Computed values

Formula; Case; Theory; Remark; Result
gaseous Fe(CO)2(NO)⁺; triplet, cation of: dicarbonyl(nitrosyl)iron; ωB97X-D3(BJ); -; "net Hirshfeld charge on the Fe atom 0.43 e; net Hirshfeld charge of each carbonyl (CO) ligand 0.24 e; Hirshfeld charge on the nitrosyl ligand 0.10 e; spin population (Hirshfeld) of the iron atom 2.91; Hirshfeld spin population on each CO ligand 0.03; Hirshfeld spin population on the nitrosyl ligand -0.98"
gaseous Fe(CO)4(NH3); name: amminetetracarbonyliron; ωB97X-D3(BJ); -; "net Hirshfeld charge on the Fe atom -0.08 e; minimum Hirshfeld charge on a single CO ligand -0.07 e; most positive Hirshfeld charge on a single CO ligand 0.00 e; net Hirshfeld charge on coordinated NH₃ 0.30 e"
gaseous Fe(OAc)2⁻; quartet, rearranged, anion of: bis(acetato)iron; ωB97X-D3(BJ); -; "net Hirshfeld charge on the Fe atom 0.10 e; spin population (Hirshfeld) of the iron atom 2.91"
gaseous FeH(CO)2⁺; triplet, cation of: dicarbonylhydridoiron; ωB97X-D3(BJ); "a ground state's spin is unsure; a structure keeps a stray imaginary mode"; "net Hirshfeld charge on the Fe atom 0.52 e; net Hirshfeld charge on the H atom 0.02 e; net Hirshfeld charge of each carbonyl (CO) ligand 0.23 e; spin population (Hirshfeld) of the iron atom 2.15; spin population (Hirshfeld) of the hydrogen atom -0.09; Hirshfeld spin population on each CO ligand -0.03"
gaseous FeCl2(CO)4; name: tetracarbonyldichloroiron; ωB97X-D3(BJ); -; "net Hirshfeld charge on the Fe atom 0.00 e; Hirshfeld charge on each Cl atom -0.27 e; net Hirshfeld charge of each carbonyl (CO) ligand 0.14 e"
gaseous FeH2(CO)4⁺; quartet, rearranged, cation of: tetracarbonyldihydridoiron; ωB97X-D3(BJ); a ground state's spin is unsure; "net Hirshfeld charge on the Fe atom 0.22 e; lowest Hirshfeld partial charge on any H atom 0.10 e; highest Hirshfeld charge on any H atom 0.11 e; spin population (Hirshfeld) of the iron atom 2.79; spin population (Hirshfeld) of each hydrogen atom 0.00"
gaseous Fe(CO)3⁺; quartet, cation of: tricarbonyliron; ωB97X-D3(BJ); -; "net Hirshfeld charge on the Fe atom 0.39 e; minimum Hirshfeld charge on a single CO ligand 0.20 e; most positive Hirshfeld charge on a single CO ligand 0.21 e; spin population (Hirshfeld) of the iron atom 2.93; lowest spin population on any one carbonyl ligand from Hirshfeld analysis 0.02; highest Hirshfeld spin density on any one CO ligand 0.03"
gaseous FeOF⁺; quintet, cation of: fluorooxoiron; ωB97X-D3(BJ); a ground state's spin is unsure; "net Hirshfeld charge on the Fe atom 1.13 e; net Hirshfeld charge on the O atom -0.03 e; net Hirshfeld charge on the F atom -0.10 e; spin population (Hirshfeld) of the iron atom 3.37; spin population (Hirshfeld) of the oxygen atom 0.41; spin population (Hirshfeld) of the fluorine atom 0.22"
gaseous FeMe2; name: dimethyliron; ωB97X-D3(BJ); -; "net Hirshfeld charge on the Fe atom 0.52 e; net Hirshfeld charge of each methyl (CH3) ligand -0.26 e; spin population (Hirshfeld) of the iron atom 3.88; spin population (Hirshfeld) of each Me ligand 0.06"